Simulation summary

formula & symmetry & theory & remark & calculated band gap [eV] \\
\hline
SnAlMn4C2 & P-6m2 & HISS & not the ground state & 0.00 \\